| Compound | Symmetry | System | Functional | Phonon-limited basal-plane resistivity at 300 K [μΩ·cm] | e-ph resistivity at 300 K (I ∥ c) [μΩ·cm] | Electron-phonon coupling strength λ | Electron MFP at 300 K [nm] | experiment |
|---|---|---|---|---|---|---|---|---|
| Ta | Im-3m | +3% biaxial strain in the (001) plane, other dimensions held | PBEsol | 16.90 | 15.88 | 1.078 | 2.980 | unstrained Ta (Im-3m): resistivity 12.45 μΩ cm (293 K), electron–phonon coupling constant 0.68 (tunnelling); unstrained Ta (bcc, Im-3m): resistivity 12.5 μΩ cm (293 K) |